Computed values

| Crystal | Symmetry | Case | Functional | Remark | Smallest-magnitude principal value of the ⁹⁵Mo hyperfine tensor [MHz] | Intermediate-magnitude principal value of the ⁹⁵Mo hyperfine tensor [MHz] | ⁹⁵Mo principal hyperfine coupling constant of largest magnitude [MHz] | Core-polarization contribution to the isotropic ⁹⁵Mo hyperfine constant [MHz] |
|---|---|---|---|---|---|---|---|---|
| bixbyite In₂O₃ | Ia3̄ | Mo_In-Fᵢ, charge +1, spin 1/2, on the In site with 6 O at a mean 2.19 Å, about C1 symmetry, nucleus: Mo with 6 O at 1.85 to 2.18 Å and 1 F at 2.07 Å, part of the defect and with the most spin | HSE06 hybrid DFT | transition-metal guests' couplings missed their lab check; the orbital term is left out, and may be large | 61.6 | 66.2 | 169 | 19.4 |